According to DFT-r2SCAN, Y2Ni2Sn3 (space group Cmcm) has a states at the Fermi level per eV per atom of its element (Y 4d) of 0.54, a states at the Fermi level per eV per atom of its element (Ni 3d) of 0.60, a states at the Fermi level per eV per atom of its element (Sn 5s) of 0.021 and a states at the Fermi level per eV per atom of its element (Sn 5p) of 0.27.